The reaction O-Sn(iPr)(NMe2)2* + NH3 → O-Sn(iPr)(NH2)(NMe2)* + HNMe2 (co-reactant's ligand exchange; following O-H* + Sn(iPr)(NMe2)3 → O-Sn(iPr)(NMe2)2* + HNMe2; the grafted Sn is bonded to one O of the surface) on α-cristobalite SiO$_2$(101) at a hydroxyl coverage of 4.9 nm⁻² (one OH per silanol Si) (1.63 nm² supercell) was studied in HSE06-D3(BJ)//r2SCAN+rVV10 with a ωB97M-V cluster correction (remark: r2SCAN+rVV10 missed its lab check on barriers; a higher saddle may lie on the way; a lower path may exist; the saddle covers only part of the step), where its activation energy from the adsorbed state equals 0.68 eV, its energy of the transition state with respect to the infinitely separated reactants equals 0.02 eV, its E(TS) − E(adsorbed products) equals 0.34 eV and its overall barrier for reaction and desorption, taken as the largest uphill energy difference from any earlier to any later state equals 0.85 eV.